| Crystal | Space group | Theory | HSE06 volume deformation potential of the minimum direct band gap [eV] |
|---|---|---|---|
| CdLaCsTe<sub>3</sub> | Cmcm | HSE06 under pressure (with r2SCAN+rVV10's cells and pressures) | 0.42 |
| cadmium silicon phosphide chalcopyrite | - | HSE06 under pressure (with r2SCAN's cells and pressures) | 2.40 |